Computed values

MgSc2Pt2 [P4/mbm]
functional: PET-OMAD-S (machine-learned potential)
elastic tensor component C44: 45.01 GPa
Poisson's ratio from the Hill-averaged bulk and shear moduli: 0.355
longitudinal acoustic velocity (polycrystalline average): 4.153 km s⁻¹
speed of sound (shear waves, polycrystal): 1.970 km s⁻¹
elastic-constant Debye temperature T_D: 249.1 K

Co2Pd2Ni3 [R3m]
functional: EAM (force field)
elastic tensor component C44: 54.33 GPa
Poisson's ratio from the Hill-averaged bulk and shear moduli: 0.336
longitudinal acoustic velocity (polycrystalline average): 4.978 km s⁻¹
speed of sound (shear waves, polycrystal): 2.475 km s⁻¹
elastic-constant Debye temperature T_D: 358.3 K

NbIr8 [I4/mmm]
functional: MACE-MPA-0 (machine-learned potential)
elastic tensor component C44: 220.2 GPa
Poisson's ratio from the Hill-averaged bulk and shear moduli: 0.281
longitudinal acoustic velocity (polycrystalline average): 5.602 km s⁻¹
speed of sound (shear waves, polycrystal): 3.094 km s⁻¹
elastic-constant Debye temperature T_D: 417.8 K

LaYAgZn [F-43m]
functional: DFT (PBEsol)
elastic tensor component C44: 32.41 GPa
Poisson's ratio from the Hill-averaged bulk and shear moduli: 0.334
longitudinal acoustic velocity (polycrystalline average): 3.693 km s⁻¹
speed of sound (shear waves, polycrystal): 1.846 km s⁻¹
elastic-constant Debye temperature T_D: 212.7 K

RbLiTe [P4/nmm]
functional: DFT (PBEsol)
elastic tensor component C44: 8.79 GPa
Poisson's ratio from the Hill-averaged bulk and shear moduli: 0.257
longitudinal acoustic velocity (polycrystalline average): 2.987 km s⁻¹
speed of sound (shear waves, polycrystal): 1.708 km s⁻¹
elastic-constant Debye temperature T_D: 179.3 K

trigonal Pb2SSe2Sn [P-3m1]
functional: DFT (PBEsol)
elastic tensor component C44: 49.77 GPa
Poisson's ratio from the Hill-averaged bulk and shear moduli: 0.263
longitudinal acoustic velocity (polycrystalline average): 3.624 km s⁻¹
speed of sound (shear waves, polycrystal): 2.056 km s⁻¹
elastic-constant Debye temperature T_D: 227.5 K

tetragonal Co5CuGa4 [P4/mmm]
functional: MACE-MPA-0 (machine-learned potential)
elastic tensor component C44: 112.4 GPa
Poisson's ratio from the Hill-averaged bulk and shear moduli: 0.318
longitudinal acoustic velocity (polycrystalline average): 5.590 km s⁻¹
speed of sound (shear waves, polycrystal): 2.888 km s⁻¹
elastic-constant Debye temperature T_D: 421.9 K

tetragonal Al4CuNiRu2 [I4mm]
functional: SevenNet-0 (machine-learned potential)
elastic tensor component C44: 46.65 GPa
Poisson's ratio from the Hill-averaged bulk and shear moduli: 0.396
longitudinal acoustic velocity (polycrystalline average): 5.468 km s⁻¹
speed of sound (shear waves, polycrystal): 2.272 km s⁻¹
elastic-constant Debye temperature T_D: 325.1 K

trigonal CdGeO6Te [P312]
functional: MACE-MPA-0 (machine-learned potential)
elastic tensor component C44: 35.47 GPa
Poisson's ratio from the Hill-averaged bulk and shear moduli: 0.309
longitudinal acoustic velocity (polycrystalline average): 5.519 km s⁻¹
speed of sound (shear waves, polycrystal): 2.904 km s⁻¹
elastic-constant Debye temperature T_D: 416.4 K

CaZrP2 [R3m]
functional: PET-OMAD-S (machine-learned potential)
elastic tensor component C44: 41.80 GPa
Poisson's ratio from the Hill-averaged bulk and shear moduli: 0.298
longitudinal acoustic velocity (polycrystalline average): 5.889 km s⁻¹
speed of sound (shear waves, polycrystal): 3.157 km s⁻¹
elastic-constant Debye temperature T_D: 380.5 K

K2Hg2AsSb [P3m1]
functional: PET-OMat-S (machine-learned potential)
elastic tensor component C44: 7.87 GPa
Poisson's ratio from the Hill-averaged bulk and shear moduli: 0.239
longitudinal acoustic velocity (polycrystalline average): 2.642 km s⁻¹
speed of sound (shear waves, polycrystal): 1.547 km s⁻¹
elastic-constant Debye temperature T_D: 157.5 K

tetragonal GaMnV [I4mm]
functional: MACE-MPA-0 (machine-learned potential)
elastic tensor component C44: 96.14 GPa
Poisson's ratio from the Hill-averaged bulk and shear moduli: 0.260
longitudinal acoustic velocity (polycrystalline average): 5.855 km s⁻¹
speed of sound (shear waves, polycrystal): 3.334 km s⁻¹
elastic-constant Debye temperature T_D: 469.7 K